formula	symmetry	method	a [Å]	unit cell dimension c [Å]	crystal density [g cm⁻³]	average nearest-neighbor distance [Å]
Zr2IrCo3	R-3m	r2SCAN meta-GGA	4.887	12.39	10.72	2.596